Computed values

clean (100) surface of copper, band of the antisymmetric Si-C stretch of CH3 bonded to Si (mixed with the rock of CH3 bonded to Si; 2 modes per cell) at the reacting site after the step SiMe3(NMe2) → SiMe3* + NMe2*, computational cell 1.0 nm² in area by PBEsol (remark: the product may have lower forms) → mean length of the stretching bonds 1.902 Å
aqueous oxidation of the Si-Si bond of SiF3-SiH2CH3 (a cluster model of carbon-doped silicon) by peracetic acid, stepwise oxidation mechanism, 3 additional explicit waters, etchant concentration 1 mol/L by LC-ωPBE-D3(BJ)/SMD//B3LYP-D4 (remark: this method missed its lab check) → Gibbs energy of the reactant complex relative to the separated reactants (25 °C) 28.3 kJ/mol, Gibbs energy of the first transition state relative to the separated reactants (Si-O forms and H transfer, 25 °C) 38.4 kJ/mol, Gibbs energy of the intermediate relative to the separated reactants (adduct, 25 °C) 35.5 kJ/mol, Gibbs energy of the second transition state relative to the separated reactants (Si-O forms, Si-Si breaks, O-O breaks and H transfer, 25 °C) 74.7 kJ/mol, Gibbs energy of the product complex relative to the separated reactants (25 °C) -523.8 kJ/mol
amorphous indium gallium zinc oxide (In:Ga:Zn = 5:1:3 in atomic ratio) with interstitial oxygen, site hosting a peroxide anion at net defect charge 0, cation–O distances 2.03 Å (Zn), 2.18 and 2.65 Å (both In) for one atom, 2.10 and 2.16 Å (both In) for the other by HISS (remark: a learned potential made the glass; not checked against measurements, and a related check on crystals missed; one site in one model) → transition level below conduction band (0/-2) 1.18 eV
C-for-O substitution near the interface of a-SiO2 capping a-InGaZnO4 (model 2), 1.9 angstroms inside the InGaZnO4 (amorphous) from interface 1 by HISS (remark: one site in one model; shallow levels aren't counted; includes a wider rearrangement of the stack) → stable charge across the gap of amorphous InGaZnO4 6 e
c-BN, Re replacing B (Re_B) by HSE06 (remark: this charge state isn't settled) → distance from the Re atom to its nearest neighbour, N (charge -1) 1.83 Å, displacement of the Re atom from the lattice site (charge -1) 0.20 Å
amorphous In-Zn oxide (In:Zn = 1:1), O atom (bonded to 3 In and 1 Zn; 3.81 Å from the defect) at an O vacancy (charge +2; the missing O was bonded to 2 In and 2 Zn; nearest metals Zn at 2.1 Å, Zn at 2.2 Å, In at 2.3 Å, In at 2.8 Å and In at 3.3 Å) by LAK on r2SCAN geometries (remark: such values missed their lab check; a learned potential made the glass) → quadrupole coupling C_Q of ¹⁷O -1.39 MHz
monoclinic HfO2(001) with a bridging hydroxyl coverage of 7.6 OH/nm², reaction O-H* + AlCl3 → O-AlCl2* + HCl (first ligand exchange), slab model with a 1.06 nm² lateral cell by RPBE//r2SCAN+rVV10 (remark: not checked against measurements) → adsorption energy before reaction (negative if bound) -1.17 eV, reaction energy (from the separated reactants to the separated products) -0.99 eV, reaction energy (from the separated reactants to the separated products, at the best site found) -1.33 eV, reaction energy (from the separated reactants to the adsorbed products, before desorption) -0.90 eV, desorption energy of the gaseous product -0.09 eV
TiSi (Pnma), Zn migration by the vacancy mechanism, on Si's site, paired with a vacancy of Si, axes b < c < a by r2SCAN (remark: not checked against measurements) → solute-vacancy binding energy (positive if they attract) -0.04 eV
amorphous 1:4:1 indium-gallium-zinc oxide, O atom (bonded to 2 Ga and 1 Zn; 3.19 Å from the defect) at an O vacancy holding one H (charge -1; as H on metal; the missing O was bonded to 3 Ga and 1 Zn; nearest metals Ga at 1.5 Å, Ga at 1.8 Å, Zn at 2.2 Å, Ga at 2.4 Å and Zn at 3.4 Å) by LAK on r2SCAN geometries (remark: such values missed their lab check; a learned potential made the glass; it may ionize in a larger cell; metals trap two of the electrons, and in HSE06 such forms are almost never as stable as charge +1) → quadrupole coupling C_Q of ¹⁷O 3.77 MHz
AlN(0001) with 3/4 ML of F (1 ML = one per top-layer Al atom), O atom (bonded to Mo, and to Al of the surface; one of 2 alike) of intact adsorbed MoO2Cl2, coverage = 1.00/nm2 by r2SCAN+rVV10 (remark: the slab has an unscreened polarization field; a bond of the surface opens) → bond length O-Mo 1.74 Å, bond length O-Al (to the surface) 1.87 Å, height above the adsorbate-free surface's top heavy atom 0.1 Å
ring adsorbate cyclo[CH(SiH)CHCHCHCH] on TiSi2 (C54)(131) (Si/Ti-terminated, a < b < c) by rev-vdW-DF2 (remark: some starts fell apart, so it may be short-lived) → longest C-C bond length within the adsorbate 1.49 Å
reaction Cu(hfac)2(g) + 4 Al(CH3)3(g) → CuAl2(s) + 2 Al(hfac)(CH3)2(g) + 8/3 CH3CCH(g) + 20/3 H2(g), hfac: hexafluoroacetylacetonate by rev-vdW-DF2 (remark: this method missed its lab check, putting depositions too far uphill) → electronic reaction energy 2.13 eV, reaction free energy with each gas at 1 bar (200 °C) -1.96 eV, reaction free energy with each gas at 1 bar (300 °C) -2.59 eV, reaction free energy with each gas at 1 bar (400 °C) -3.24 eV
hydrolytic cleavage of the silicon–oxygen bond of the SiO2 model compound SiF3-OSiH3 by H2O in an aqueous medium, model with 4 extra explicit waters, reacting associatively in pure water by PBE0-D3(BJ)/SMD//B3LYP-D4 (remark: this method missed its lab check; in ωB97M-V/SMD it lies below a neighboring minimum, so is no barrier from that side) → Gibbs energy of the second transition state relative to the separated reactants (H transfer, 25 °C) 8.7 kJ/mol
clean Si(111) 2×2, adatom/rest-atom reconstructed, C atom (bonded to 3 H and N; one of 2 alike) of intact adsorbed SiMe3(NMe2), coverage = 0.65/nm2 by PBEsol ΔSCF on r2SCAN+rVV10 geometries (remark: its lab check passed, but had no case like this; the real surface's full reconstruction is left out) → core-level C 1s binding energy (from the vacuum level of the adsorbate-free surface, calibrated to one measured line) 291.48 eV
vacancy-compensated Gd-doped Pca2₁ Hf0.25Zr0.75O2, Gd on 6.25% of cation sites and vacancies on 1.56% of O sites, at zero stress, single quasirandom Zr23Hf7Gd2O63 supercell without domain walls, tensor axes: 1 long axis, 3 along P (P = 0 in fluorite) by PBEsol (remark: not checked against measurements) → elastic constant C44 78 GPa, elastic constant C55 74 GPa, elastic constant C66 108 GPa
oxidation of the germanium model compound Ge(OH)2F–GeH3 at its Ge–Ge bond with AcOOH in water, microsolvated by 3 additional H2O, etchant at 1 M, multistep oxidative route, not the lowest identified by r2SCAN-D4/SMD//B3LYP-D4 (remark: this method missed its lab check; ωB97M-V's barriers for Ge and SiGe are far above those from measured etch rates) → Gibbs energy barrier at 25 °C (largest rise from the reactants or any minimum reached first) 50.9 kJ/mol
amorphous In-Zn oxide (In:Zn = 5:1), O atom (bonded to 2 In and 1 Zn; to 3 In and 1 Zn without the defect; 3.69 Å from the defect) at interstitial H (charge -1; as a hydroxyl; nearest metals Zn at 2.4 Å, Zn at 2.4 Å, Zn at 2.5 Å, In at 2.5 Å and In at 3.1 Å) by r2SCAN (remark: such values missed their lab check; a learned potential made the glass; metals trap two of the electrons, and in HSE06 such forms are almost never as stable as charge +1; includes a lasting rearrangement of the glass) → quadrupole coupling C_Q of ¹⁷O -5.22 MHz, field-gradient asymmetry η 0.87
the reaction SiHCl3* → SiHCl2* + Cl* on Si-terminated CoSi2(111) precovered with 0.7 iPr-dad per nm², 1.49 nm² cell, iPr-dad: 1,4-diisopropyl-1,4-diazabutadiene by rev-vdW-DF2 (remark: not checked against measurements) → reaction energy (each species adsorbed separately) -0.95 eV
SiI3OCH3* dissociation to SiI2OCH3* + I* over Si-terminated HfSi(210) (lattice constants b < c < a) by r2SCAN+rVV10//rev-vdW-DF2 (remark: not checked against measurements; an adsorbate has partly split) → reaction energy (each species adsorbed separately) -1.05 eV
amorphous 3:1:2 indium-gallium-zinc oxide, Ga atom (bonded to 4 O; 3.28 Å from the defect) at an O vacancy holding two H (charge 0; as two H on metals; the missing O was bonded to 1 In and 2 Zn; nearest metals Zn at 2.0 Å, In at 2.0 Å, Zn at 2.3 Å, In at 3.2 Å and Ga at 3.5 Å) by LAK on r2SCAN geometries (remark: such values missed their lab check; a learned potential made the glass) → quadrupole coupling C_Q of ⁷¹Ga 19.6 MHz
a-GaZnO (Ga:Zn = 1:2), Zn atom (bonded to 4 O at 1.93 to 2.02 Å), non-defective cell, melt-quench realization 3 by HSE06 on r2SCAN geometries (remark: such values missed their lab check; a learned potential made the glass) → quadrupole coupling C_Q of ⁶⁷Zn 25.1 MHz
gaseous IrOCl2, name: dichlorooxoiridium by binary-encounter-Bethe (BEB) theory on G0W0 levels//ωB97X-D3(BJ) (remark: not checked against measurements) → electron-impact ionization rate coefficient (Maxwellian electrons, kT = 2 eV) 2.9e-16 m³/s, electron-impact ionization rate coefficient (Maxwellian electrons, kT = 3 eV) 2.5e-15 m³/s, electron-impact ionization rate coefficient (Maxwellian electrons, kT = 5 eV) 1.7e-14 m³/s, electron-impact ionization rate coefficient (Maxwellian electrons, kT = 10 eV) 9.3e-14 m³/s
unsupported 10-cation-layer (110) film of zinc-blende GaN (space group F-43m), 4.5 × 4.5 × 4.5 Å cell setting, 2×2 lateral supercell, uptake of 3 HF per 57 Å² of each surface by r2SCAN+rVV10 (remark: not checked against measurements) → change from the bulk in the spacing between cation layers 1 and 2 (counted from the surface, mean of both faces) -3.5 %, change from the bulk in the spacing between cation layers 2 and 3 (counted from the surface, mean of both faces) 0.8 %, change from the bulk in the spacing between cation layers 3 and 4 (counted from the surface, mean of both faces) -0.5 %, change from the bulk in the spacing between cation layers 4 and 5 (counted from the surface, mean of both faces) 0.1 %, change from the bulk in the spacing between cation layers 5 and 6 (counted from the surface, mean of both faces) -0.2 %
a-GaZnO (Ga:Zn = 1:5), Zn atom (bonded to 5 O; to 4 O without the defect; 2.80 Å from the defect) at interstitial H (charge -1; as a hydroxyl; nearest metals Zn at 2.4 Å, Zn at 2.5 Å, Zn at 2.5 Å, Zn at 2.8 Å and Zn at 3.1 Å) by LAK on r2SCAN geometries (remark: such values missed their lab check; a learned potential made the glass; it may ionize in a larger cell; metals trap two of the electrons, and in HSE06 such forms are almost never as stable as charge +1) → quadrupole coupling C_Q of ⁶⁷Zn -15.5 MHz